DFT results

rhombohedral ZrTaCN (No. 160) was studied in r2SCAN meta-GGA, where its resistivity from phonons at 300 K (in the basal plane) equals 17.49 μΩ cm, its resistivity from phonons at 300 K (along c) equals 29.28 μΩ cm, its electron-phonon coupling constant λ equals 0.713 and its electrons' mean free path at 300 K equals 4.781 nm.
CdZn2S3 (Cc) (at 4 GPa) was studied in HSE06 hybrid DFT, where its calculated band gap equals 2.97 eV.
K2MgH3F (Immm) (at 1.5 GPa) was studied in r2SCAN meta-GGA, where its lowest optical phonon at the zone centre (negative if imaginary) equals 119.4 cm⁻¹, its mean electronic relative permittivity equals 2.647 and its long-wavelength refractive index (mean over directions) equals 1.627.
tetragonal Pd$_2$SrP$_2$ (No. 123) was studied in PET-OMat-S (machine-learned potential), where its lowest optical phonon at the zone centre (negative if imaginary) equals 104.8 cm⁻¹.
orthorhombic PdPtTa$_2$ (No. 65) (+1% biaxial strain in the (001) plane) was studied in HSE06 hybrid DFT (remark: doubtful), where its energy relative to the unstrained cell equals 5.051 meV/atom.
CuScAl4O8 (R3m) was studied in AM05, where its calculated smallest direct gap equals 1.324 eV.
trigonal GaGeO$_3$ (No. 162) was studied in r2SCAN meta-GGA, where its density equals 5.018 g/cm³, its mean distance to the nearest neighbour equals 1.893 Å, its lattice constant a equals 4.882 Å, its lattice constant c equals 6.103 Å and its mean distance from the Ge site to its 6 nearest neighbours equals 1.886 Å.
K2CuIrH6 (P-3m1) was studied in MACE-MPA-0+D3(BJ) (machine-learned potential), where its bulk modulus equals 32 GPa.
Within PET-OMAD-S (machine-learned potential), cubic Al$_6$TiSc (No. 225) is found to have a transverse speed of sound in a polycrystal of 4.347 km/s and an elastic Debye temperature of 567.9 K.
rhombohedral Ni$_3$PtSr$_2$ (No. 166) (on the lattice of Sr2PtPd3) was studied in DFT (PBEsol), where its lowest optical phonon at the zone centre (negative if imaginary) equals 39.38 cm⁻¹.
tetragonal Cu$_3$AsSe$_4$ (No. 121) (-0.8% uniaxial strain along [001]) was studied in DFT (PBEsol), where its volume equals 20.9 Å³ per atom.
Ba6InGaO10 (I-42m) was studied in r2SCAN meta-GGA, where its volume equals 17.7 Å³ per atom.
Within sX-LDA, tetragonal aluminum phosphide (No. 136) (on the lattice of AlAs) (remark: without LO-TO splitting) is found to have a top optical phonon of 423 cm⁻¹.
Within r²SCAN+rVV10, rhombohedral MnCaSi$_2$O$_6$ (No. 148) (-2% uniaxial strain along [11-20]) is found to have a largest spin moment on one atom of 4.406 μB, an energy relative to the unstrained cell of 1.805 meV/atom and a uniaxial stress, positive in tension of -2.291 GPa.
Within rVV10, α-platinum dioxide (No. 164) is found to have a lowest optical phonon at the zone centre (negative if imaginary) of 483.5 cm⁻¹.
Within r2SCAN meta-GGA, hexagonal Ga$_2$PdPtTi$_2$ (No. 187) (at 8 GPa) (remark: without LO-TO splitting) is found to have a top optical phonon of 321 cm⁻¹.